Calculated properties

Mn substituting for Al at the Σ3 (112)[1-10] symmetric tilt grain boundary in CsCl-type NiAl, 2.49 solute atoms per nm² by DFT (r2SCAN) => shortest Mn–Ni interatomic distance 2.49 Å, shortest Mn–Al interatomic distance 2.54 Å, extra boundary-normal displacement of the grains compared with the clean boundary (positive = expansion) 0.01 Å, Mn solute magnetic moment 3.65 Bohr magnetons